With DFT-r2SCAN, we obtain for the (110) surface of YAg2In (Fm-3m) (7.3 Å film) a mean distance to the nearest neighbour of 2.964 Å, a distance between the film's outermost nuclei of 5.019 Å and a shortest distance between two atoms of 2.946 Å. Calculations on the (010) surface plane of barium metavanadate (C2/m, No. 12) (5.6 Å thick film) with DFT-PBEsol yield a mean distance to the nearest neighbour of 1.780 Å, a distance between the film's outermost nuclei of 5.424 Å and a shortest distance between two atoms of 1.629 Å. Calculations on the (112̄0) surface plane of C₄MoSi₂W (P3m1, No. 156) (4.6 Å thick film) with DFT-r2SCAN yield a mean distance to the nearest neighbour of 1.871 Å, a distance between the film's outermost nuclei of 3.312 Å and a shortest distance between two atoms of 1.774 Å. With DFT-r2SCAN, we obtain for the (112̄0) surface plane of HgS₃Te₂Zn₄ (R3m, No. 160) (8.1 Å thick film) a mean distance to the nearest neighbour of 2.368 Å, a distance between the film's outermost nuclei of 7.036 Å and a shortest distance between two atoms of 2.249 Å. Calculations on the (110) surface plane of MoNbTaW (P4mm, No. 99) (6.8 Å thick film) with DFT-r2SCAN yield a mean distance to the nearest neighbour of 2.754 Å, a distance between the film's outermost nuclei of 4.536 Å and a shortest distance between two atoms of 2.740 Å. With DFT-r2SCAN, we obtain for the (110) surface plane of Ru₂V₃ (P4/mmm, No. 123) (6.3 Å thick film) a mean distance to the nearest neighbour of 2.526 Å, a distance between the film's outermost nuclei of 4.380 Å and a shortest distance between two atoms of 2.467 Å. With DFT-r2SCAN, we obtain for the (101̄1) surface plane of La₂Pd₆Sn (P3̄m1, No. 164) (11.6 Å thick film) a mean distance to the nearest neighbour of 2.709 Å, a distance between the film's outermost nuclei of 10.70 Å and a shortest distance between two atoms of 2.600 Å. With DFT-r2SCAN, we obtain for the (100) surface plane of BeHgTe₅Zn₃ (Imm2, No. 44) (4.3 Å thick film) a mean distance to the nearest neighbour of 2.531 Å, a distance between the film's outermost nuclei of 3.125 Å and a shortest distance between two atoms of 2.349 Å.